DFT results

Q: What does r2SCAN meta-GGA give for a Pd_Ca center in Ca2Ta2O7 [Fd-3m, no. 227] (1 out of 8)?
A: The substitution energy E_sub is 7.27 eV.

Q: What does r2SCAN+SOC give for an Ir_Rh center in WRh3 [P63/mmc, no. 194] (1 out of 18) (remark: doubtful: it includes the strain energy of another functional's geometry)?
A: The substitution energy E_sub is -0.17 eV.